First-principles data

formula  symmetry  case  theory  result  experimental value
Nb2VSe4Te2  P3m1  -  r2SCAN+D3(BJ)  density of states within about 0.2 eV of the Fermi level 0.737 states/eV per atom; spin polarisation near the Fermi level -3.22 %; largest spin moment on one atom 1.225 μB  -
Cd₂ZnFe₃  P4/mmm, #123  -  r2SCAN+SOC  density of states within about 0.2 eV of the Fermi level 0.453 states/eV per atom; largest spin moment on one atom 2.886 μB; largest orbital moment on one atom, in size 0.050 μB  -
TiPdGe  P-62m  +2% uniaxial strain along [1-100], other dimensions held  DFT-PBEsol  density of states within about 0.2 eV of the Fermi level 0.523 states/eV per atom; energy relative to the unstrained cell 4.650 meV/atom; uniaxial stress, positive in tension 4.794 GPa  -
MAX-phase GaV₂C  -  ε_[1-100] = -0.5%, uniaxial  DFT-PBEsol  density of states within about 0.2 eV of the Fermi level 0.560 states/eV per atom; energy relative to the unstrained cell 0.288 meV/atom; uniaxial stress, positive in tension -1.550 GPa  -
Al₂Co₃Mn  P4/mmm, #123  -  SCAN  density of states within about 0.2 eV of the Fermi level 0.488 states/eV per atom; spin polarisation near the Fermi level 57.90 %; largest spin moment on one atom 2.849 μB  -
Co₃Rh₂  Fmmm, #69  P = 2.5 GPa  DFT-PBEsol  density of states within about 0.2 eV of the Fermi level 1.625 states/eV per atom; spin polarisation near the Fermi level -49.07 %; largest spin moment on one atom 1.778 μB  -
L11 CuPt  -  (10-10) plane strained biaxially by +1.6%, remaining dimensions unchanged  r2SCAN+rVV10  density of states within about 0.2 eV of the Fermi level 0.403 states/eV per atom; mean Fermi velocity 7.822 10⁵ m/s  -
USeAs  P4/nmm  -  DFT-PBEsol  density of states within about 0.2 eV of the Fermi level 1.948 states/eV per atom; spin polarisation near the Fermi level 82.40 %; largest spin moment on one atom 1.975 μB  ordered moment 1.5 μB (ZrSiS type, for U)